CdSiF6 [R-3], (10-10)-plane biaxial strain: -1%
functional: hybrid DFT (HSE06)
calculated electronic band gap: 7.48 eV

KIrSe2 [P-3m1]
functional: DFT-PBEsol
ΔHf: -0.64 eV/atom

Ga2STe2 [I41md]
functional: DFT-PBEsol
atomic volume: 33.6 Å^3/atom

YbNi4Zn [F-43m], on the lattice of YbNi4Au
functional: DFT-PBEsol
average nearest-neighbour interatomic distance: 2.544 Å
average of the 16 shortest interatomic distances from the Zn site: 2.865 Å

AgInSn2 [P4/mmm]
functional: HSEsol
remark: without LO-TO splitting
highest optical phonon frequency at Γ: 111 cm^-1

AgPS [Pnma], (001)-plane biaxial strain: +2.4%
functional: hybrid DFT (HSE06)
calculated direct band gap: 0.870 eV
energy difference ΔE with respect to the unstrained lattice: 5.722 meV/atom
half-trace of the in-plane stress tensor (compression negative): 1.752 GPa

NbTiSi2 [Pmn21]
functional: DFT (r2SCAN)
atomic volume: 15.0 Å^3/atom

ZrSnPtSe6 [Cm]
functional: r²SCAN+D3(BJ)
remark: without LO-TO splitting
highest optical phonon frequency at Γ: 268 cm^-1

PdO2F [C2221]
functional: DFT (r2SCAN)
lowest zone-center optical phonon frequency (negative if imaginary): 126.4 cm^-1

InAl3P2As2 [R3m], (0001)-plane biaxial strain: +2%
functional: SevenNet-0 (machine-learned potential)
energy difference ΔE with respect to the unstrained lattice: 7.697 meV/atom
half-trace of the in-plane stress tensor (compression negative): 2.561 GPa

SrAg2S2 [P-3m1]
functional: WC
average electron effective mass: 0.13 m0

AgCu2 [I4/mcm]
functional: DFT (LDA)
density of states within about 0.2 eV of the Fermi energy: 0.288 states/eV per atom